Calculated properties

[r2SCAN] Ta₅W₃ in #123: net magnetic moment μ = 0.00 μB/atom
[r2SCAN+U] Sr₄Co₃O₉ in #44 (remark: the magnetic order is undecided): net magnetic moment μ = 0.06 μB/atom
[r2SCAN] Mn₂BiSb in #164: net magnetic moment μ = 1.91 μB/atom
[r2SCAN+rVV10] Cs₂SbBr₂Cl₄ in #123 (remark: the magnetic order is undecided): net magnetic moment μ = 0.03 μB/atom
[r2SCAN] Mn3CSb in R-3m: net magnetic moment μ = 0.00 μB/atom
[r2SCAN] KBe₂H₅ in #150: net magnetic moment μ = 0.00 μB/atom
[r2SCAN] URe₄B₄ in #137: net magnetic moment μ = 0.00 μB/atom
[r2SCAN] Co3Pt4In in P4/mmm: net magnetic moment μ = 0.90 μB/atom
[r2SCAN] Zr₂Ge₂N₅ in #164: net magnetic moment μ = 0.00 μB/atom
[r2SCAN] CsLaOs₂O₇ in #123: net magnetic moment μ = 0.00 μB/atom
[r2SCAN] KMn₂CuSb₂ in #109: net magnetic moment μ = 0.00 μB/atom
[PBE0] CaThF₆ in #187: net magnetic moment μ = 0.00 μB/atom
[r2SCAN] Ba₃Rh₂CuAs₃ in #189: net magnetic moment μ = 0.00 μB/atom
[HSEsol] Rb2AuGaCl6 in Fm-3m: net magnetic moment μ = 0.00 μB/atom
[r2SCAN] Nb₃Co₅B₂ in #127: net magnetic moment μ = 0.60 μB/atom
[r2SCAN] B2AsP in P-4m2: net magnetic moment μ = 0.00 μB/atom